Calculated properties

At the N12 level, a neutral N interstitial defect in Ni8Cu3 (C2/m) (33-site supercell) shows a density of states within about 0.4 eV of the Fermi level of 1.367 states/eV per atom, a spin polarisation near the Fermi level of -30.75 %, a net spin moment of the cell of 6.997 μB and a largest spin moment on one atom of 0.487 μB.

At the HSE06 level, a Zr-on-vanadium substitution (12-fold site) in V5Se4 (I4/m) (1/15 substitution) shows a density of states within about 0.4 eV of the Fermi level of 0.417 states/eV per atom.

According to HISS, a Sn-on-Mg substitution in MgIn8 (I4/mmm) (1/4 substitution) has a density of states within about 0.4 eV of the Fermi level of 0.399 states/eV per atom.

At the HSE06 level, Ca2Pd3Au (R-3m) shows a density of states within about 0.4 eV of the Fermi level of 0.311 states/eV per atom.

At the r2SCAN level, a neutral missing Hf atom in Hf2CSe MAX phase (32-site supercell) shows a density of states within about 0.4 eV of the Fermi level of 0.212 states/eV per atom.

At the LAK level, Zr substituting for Ta (site 2 of 2) in K2BaTa3O9 (P-3m1) (1 in 6) shows a density of states within about 0.4 eV of the Fermi level of 0.122 states/eV per atom.

At the HSE06 level, Hf4ZnGa (P4/mcc) shows a density of states within about 0.4 eV of the Fermi level of 0.693 states/eV per atom.

At the rev-vdW-DF2 level, NbMo3Se6Te2 (P1) shows a density of states within about 0.4 eV of the Fermi level of 0.332 states/eV per atom.

At the PBEsol level, a Pt-on-Ni substitution (next to 6 Fe, 4 Mn and 4 Ni) in MnFe3Ni2 (P4mm) (Pt doping level: 12.5%) shows a density of states within about 0.4 eV of the Fermi level of 1.191 states/eV per atom, a spin polarisation near the Fermi level of -33.76 %, a net spin moment of the cell of 49.69 μB and a largest spin moment on one atom of 3.065 μB.

According to r2SCAN, a neutral Ti antisite on the Hf site in HfTi3C2 (P-3m1) (36-site supercell) has a density of states within about 0.4 eV of the Fermi level of 0.764 states/eV per atom.

At the HSE06 level, substitutional Si in beta-Co (1/27 substitution) shows a density of states within about 0.4 eV of the Fermi level of 0.366 states/eV per atom, a spin polarisation near the Fermi level of -49.86 % and a largest spin moment on one atom of 1.932 μB.

According to HSE06, a Ga-on-Ir substitution in A15 Cr3Ir (1/8 substitution) (remark: doubtful: the cells may differ in a second way, such as a distortion that only some of them made, so their differences needn't come from the stated change) has a density of states within about 0.4 eV of the Fermi level of 0.741 states/eV per atom.